At the SevenNet-l3i5 (machine-learned potential) level, a nanosheet of SnVSe₄ (uniaxial strain ε_yy = -1%, y in-plane and ⊥ shortest lattice vector) shows an E(ε) − E(0) of 0.483 meV/atom and a uniaxial stress as force per unit width (positive for tension) of -0.400 N/m. At the PBEsol level, orthorhombic Al₄Ag₂NbMo (space group Pmm2) ((100) in-plane biaxial strain of -0.8%) shows an a of 3.886 angstrom, a unit cell dimension b of 3.892 angstrom, a cell length c of 8.366 angstrom, a density of 6.725 g/cm3, an average distance from each atom to its closest neighbor of 2.737 angstrom and a minimum first-shell distance around Ag of 2.718 angstrom.